Within AM05, antiperovskite La₃InN is found to have a density of states within about 0.4 eV of the Fermi level of 0.583 states/eV per atom.

WMoSi₄ (space group P2₁/m) was studied in DFT-LDA, where its density of states within about 0.4 eV of the Fermi level equals 0.119 states/eV per atom.

Mn substituting for Fe (13-fold site) in Fe3C (space group Pnma) (1 in 24) was studied in DFT (PBEsol), where its density of states within about 0.4 eV of the Fermi level equals 1.023 states/eV per atom, its spin polarisation near the Fermi level equals -0.96 %, its net spin moment of the cell equals 35.97 μB and its largest spin moment on one atom equals 1.740 μB.

Cl substituting for S (next to 3 Nb) in NbWS4 (space group P-6m2) (25% Cl) was studied in PBE+D3(BJ) (remark: doubtful: the average over energy may be far from the value at the Fermi level itself, and can even change the other way), where its density of states within about 0.4 eV of the Fermi level equals 0.024 states/eV per atom.

Within DFT (PBEsol), the point defect Mg_Cu (site 1 of 2) in Cu₃AsSe₄ (space group I4̄2m) (sublattice concentration 1/12) is found to have a density of states within about 0.4 eV of the Fermi level of 0.391 states/eV per atom.

Within DFT-LDA, Mg₃Ni₂₀B₆ (space group Fm3̄m) (remark: doubtful) is found to have a density of states within about 0.4 eV of the Fermi level of 0.720 states/eV per atom.

The neutral point defect V_Sb in Ge₂InSbTe₅ (space group P3m1) (36 atoms/cell) was studied in rVV10 (remark: doubtful), where its density of states within about 0.4 eV of the Fermi level equals 0.357 states/eV per atom.

Within PBE+rVV10L, W₂TiMoSe₈ (space group Pmm2) is found to have a density of states within about 0.4 eV of the Fermi level of 0.309 states/eV per atom.

A sheet of NbSnPtS6 was studied in SCAN, where its density of states within about 0.4 eV of the Fermi level equals 0.307 states/eV per atom.

The point defect N_C (site 2 of 2) in ditungsten carbide (space group P3̄1m) (sublattice concentration 1/9) was studied in DFT (PBE), where its density of states within about 0.4 eV of the Fermi level equals 0.557 states/eV per atom.

Cr₃Ga (space group Pm3̄n) was studied in RPBE, where its density of states within about 0.4 eV of the Fermi level equals 0.648 states/eV per atom.

Within DFT (PBE), the point defect I_S (next to 3 Cu and 1 Ga) in copper gallium sulfide (space group Cm) ((101̄0)-oriented, in-plane biaxial strain of -1%, 1 of 16 sites doped) is found to have a density of states within about 0.4 eV of the Fermi level of 0.156 states/eV per atom.

Within DFT (PBEsol), HfNbN2 (space group P-3m1) is found to have a density of states within about 0.4 eV of the Fermi level of 0.266 states/eV per atom.

Within DFT (PBE), Ta substituting for Nb in WC-type NbN (space group P-6m2) (1 in 18) is found to have a density of states within about 0.4 eV of the Fermi level of 0.121 states/eV per atom.

Within PW91, the point defect Ge_Al (11-fold site) in Pt₂Al₃ (space group P3̄m1) (sublattice concentration 1/18) is found to have a density of states within about 0.4 eV of the Fermi level of 0.190 states/eV per atom.

Within DFT (r2SCAN), the neutral point defect V_Al (next to 8 Al and 4 Ti) in Ti₄Nb₃Al₉ (space group P4/mmm) (32 atoms/cell) (remark: doubtful: the average over energy may be far from the value at the Fermi level itself, and can even change the other way) is found to have a density of states within about 0.4 eV of the Fermi level of 0.596 states/eV per atom.

An ultrathin sheet of Y₂C₂IBr was studied in DFT (PBE), where its density of states within about 0.4 eV of the Fermi level equals 0.239 states/eV per atom.

SrCaCrReO6 (space group F-43m) was studied in SCAN (remark: doubtful), where its density of states within about 0.4 eV of the Fermi level equals 0.219 states/eV per atom, its spin polarisation near the Fermi level equals -99.96 % and its largest spin moment on one atom equals 2.571 μB.

Within LAK, NbTa₃O₈ (space group C2/m) is found to have a density of states within about 0.4 eV of the Fermi level of 0.368 states/eV per atom.

In₄Se₃S (space group Pm3̄m) was studied in SCAN, where its density of states within about 0.4 eV of the Fermi level equals 0.436 states/eV per atom.

Within DFT (PBE), the point defect As_Si (site 2 of 2) in TaTi₃Si₄ (space group Pmmm) (x_As = 6.25%) is found to have a density of states within about 0.4 eV of the Fermi level of 0.605 states/eV per atom.

Within RPBE, P substituting for C in TiHfCN (space group R3m) (1 in 7) is found to have a density of states within about 0.4 eV of the Fermi level of 0.304 states/eV per atom.

Within DFT (PBE), Nb substituting for Ta in a sheet of TaMoSe4 (16.7% Nb) (remark: doubtful) is found to have a density of states within about 0.4 eV of the Fermi level of 0.515 states/eV per atom.

BaSc₄Si₃ (space group P4/mmm) was studied in RPBE, where its density of states within about 0.4 eV of the Fermi level equals 0.751 states/eV per atom.